formula  symmetry  case  method  remark  result  experimental value
IrKS2  -  (11-20) slab, thickness ≈ 11 Å, indices referred to the ordered cell, Rb substituted for the outermost K  optPBE-vdW  -  electron affinity (EA) 2.8 eV  -
Ge8S3Se3Te2  Cm  sheet, 1 layer  r²SCAN+rVV10  doubtful  valence band maximum below the vacuum level 4.8 eV  -
HgSr2P2  Cmc2_1  neutral vacancy on the strontium sublattice (V_Sr) (5-fold site), calculated in a cell of 30 atoms  DFT-r2SCAN  -  calculated maximum gap around the Fermi energy 0.860 eV; calculated occupied-unoccupied gap 0.000 eV  -
AuLaAs  P3m1  neutral antisite arsenic on the gold sublattice (As_Au), calculated in a cell of 27 atoms  r²SCAN+SOC  doubtful: a reported test of magnetic order or of stability may not show what is said of it  density of states within about 0.4 eV of the Fermi energy 0.369 states/eV per atom  -
beta-KP2BiSe6  -  bismuth-site tin (Sn_Bi), on 1 of 4 sublattice sites  DFT (LDA)  -  net spin magnetic moment per cell 1 μB; highest spin magnetic moment among all atomic sites 0.206 μB  -
wolframite TaInO4  P2/c  oxygen-site carbon (C_O) (next to 1 In and 2 Ta), on 1 of 16 sublattice sites  DFT-HSE06  -  lattice parameter a 4.883 Å; b 5.811 Å; unit-cell edge length c 5.201 Å; mean distance between the dopant and its 3 nearest neighbours 2.200 Å; volume change per atom 1.873 %  -
BiInO2 (10-10) surface  P6_3/mmc  d_slab = 14.5 Å  r²SCAN+D3(BJ)  -  work function 4.1 eV  -
Os4Si3Ge  R3  -  TM  -  E_onset (α = 10 μm⁻¹) 0.950 eV; R(589 nm) 47.09 %; n(589 nm) 4.620; extinction coefficient at 589 nm 1.828; n(193 nm) 3.372; extinction coefficient at 193 nm 2.564  -
SrPd4In6  I-42m  Zn substituting for Pd, 1 in 12  optB88-vdW  -  density of states within about 0.4 eV of the Fermi energy 0.410 states/eV per atom  -
Hf5Zr2N7  I4/mmm  -  DFT-HSE06  -  density of states within about 0.4 eV of the Fermi energy 0.264 states/eV per atom  -
Sc5Si2Sb  Fmmm  -  DFT (LDA)  -  density of states within about 0.4 eV of the Fermi energy 1.220 states/eV per atom  -
NaCl-type InAs (001) surface  -  d_slab = 11.3 Å  DFT-HSE06  doubtful: it includes the strain energy of another functional's geometry  surface energy per unit area 0.3 J/m^2  InAs (F-43m): surface energy = 0.43 J/m² (single crystal, (110) face, indentation)
Cr7Ge  Im-3m  far pair  r²SCAN+SOC  doubtful: it includes the strain energy of another functional's geometry  defect–defect interaction energy (negative if attractive) 1.069 eV  -
Fe2BaSe4 (100) surface  I4/m  d_slab = 7.7 Å  MVS  doubtful  work function 5.8 eV  -
SnGaMn  -  (001) slab, ~12 Å thick  DFT-HSE06  -  total magnetic moment per atom 1.2 μB/atom  -
cubic AlAs  -  aluminum-site lithium (Li_Al), on 1 of 16 sublattice sites  r²SCANh  doubtful  net spin magnetic moment per cell 0.249 μB; highest spin magnetic moment among all atomic sites 0.020 μB  -